First-principles data

NaTaN2 (R-3m)
functional: r²SCAN
volume: 11.9 Å³/atom

LuTiO3 perovskite
functional: r²SCAN
volume: 11.2 Å³/atom

NiCu2Al3 (R3m)
functional: r²SCAN
volume: 13.7 Å³/atom

RhCu12Ga3 (P4/mmm)
functional: r²SCAN
volume: 12.1 Å³/atom

PbSc2ZrS6 (C2/m)
functional: r2SCAN+rVV10
volume: 24.4 Å³/atom

Ca5N3 (C2/m)
functional: r2SCAN+rVV10
volume: 20.9 Å³/atom

KNaGe2O5 (P21/c)
functional: r2SCANh
volume: 15.6 Å³/atom

Y4C7 (P21/c)
functional: HSE06
volume: 14.4 Å³/atom

Zr3Ta2Ga3C (P4/mmm)
functional: r²SCAN
volume: 17.2 Å³/atom

MnV2(PO4)2 (P21/c)
functional: r2SCAN+U
volume: 11.8 Å³/atom

Ca2PaN3 (C2/c)
functional: r²SCAN
volume: 15.4 Å³/atom

LaNb3O6 (P63/mcm)
functional: r²SCAN
volume: 13.6 Å³/atom

Ni12Cu2Al13Ge2 (P-3m1)
functional: r²SCAN
volume: 12.2 Å³/atom

Ba4Sc14Zr7C14 (P-3)
functional: r²SCAN
volume: 21.4 Å³/atom

FePtSi (Pnma)
functional: r²SCAN
volume: 13.7 Å³/atom

In4Ga8O15(AsO4)2 (P321)
functional: r2SCAN+rVV10
volume: 11.2 Å³/atom